Simulation summary

crystal  system  method  remark  result
methylated amorphous SiO2 with 2.8 × 10¹⁴ Si-CH3/cm² and 1.4 × 10¹⁴ OH/cm² (SiOCH model)  reaction Ru(chd)(CO)3 → Ru(chd)(CO)2* + CO (Ru(chd)(CO)3 = tricarbonyl(1,3-cyclohexadiene)ruthenium) at a full inhibitor layer of acetic acid (bound by AcOH + OH* → C2H3O2* + H2O; 0.7 per nm²), cell footprint 1.45 nm², gas pressure set to 10 Pa  transition-state theory on HSE06-D3(BJ)//r2SCAN+rVV10  not checked against measurements; an unconfirmed saddle; one patch of a glass that a learned potential made; the slab may have a lower form; with estimated vibrations  log10(r_net / s⁻¹) per site at 150 °C, competing reactions neglected -12.3; log10(r_net / s⁻¹) per site at 250 °C, competing reactions neglected -10.1; log10(r_net / s⁻¹) per site at 350 °C, competing reactions neglected -8.5
a-Al2O3 with a surface OH coverage of 7.2 per nm²  reaction O-H* + B2H6 → O-B2H5* + H2, cell footprint 1.11 nm², gas pressure set to 10 Pa  transition-state theory on HSE06-D3(BJ)//r2SCAN+rVV10  r2SCAN+rVV10 missed its lab check on sticking probabilities; a higher saddle may lie on the way; includes a surface proton's move; one patch of a glass that a learned potential made; other bonds change too; the slab has a lower form  log10(r_net / s⁻¹) per site at 150 °C, competing reactions neglected -2.5; log10(r_net / s⁻¹) per site at 250 °C, competing reactions neglected -1.9; log10(r_net / s⁻¹) per site at 350 °C, competing reactions neglected -1.4; log10(r_net / s⁻¹) per site at 450 °C, competing reactions neglected -1.0
pristine W(110)  reaction HfCp(NMe2)3 → Hf(C5H5)(NMe2)2* + NMe2* (HfCp(NMe2)3 = (cyclopentadienyl)tris(dimethylamido)hafnium) at a full inhibitor layer of 2,2,6,6-tetramethyl-3,5-heptanedione (enol) (bound by Hthd → C11H19O2* + ½ H2; 1.3 per nm²), cell footprint 1.48 nm², gas pressure set to 10 Pa  transition-state theory on rev-vdW-DF2//r2SCAN+rVV10  not checked against measurements; from a constrained structure, not a true saddle; the final products' energy is unknown; the inhibitors move aside, over an unknown barrier; with estimated vibrations  log10(r_net / s⁻¹) per site at 150 °C, competing reactions neglected -39.8; log10(r_net / s⁻¹) per site at 250 °C, competing reactions neglected -33.5; log10(r_net / s⁻¹) per site at 350 °C, competing reactions neglected -29.3
amorphous HfO2 with 6.7 OH per nm²  reaction [C4H9S]* + HfCp(NMe2)3 → NMe2* + [C4H9S]Hf(C5H5)(NMe2)2 (HfCp(NMe2)3 = (cyclopentadienyl)tris(dimethylamido)hafnium) at a full inhibitor layer of butanethiol (bound by BuSH + OH* → C4H9S* + H2O; 3.3 per nm²), 1.19 nm² cell, gas at 10 Pa  transition-state theory on HSE06-D3(BJ)//r2SCAN+rVV10  not checked against measurements; from a constrained structure, not a true saddle; one patch of a glass that a learned potential made; with estimated vibrations  log10(r_net / s⁻¹) per site at 150 °C, competing reactions neglected -11.3; log10(r_net / s⁻¹) per site at 250 °C, competing reactions neglected -9.8; log10(r_net / s⁻¹) per site at 350 °C, competing reactions neglected -8.8